DFT results

Within DFT-r2SCAN, the Σ13 (431)[-111] symmetric tilt grain boundary in fcc Ag is found to have a min. Ag-Ag interatomic distance, d_min of 2.64 Å.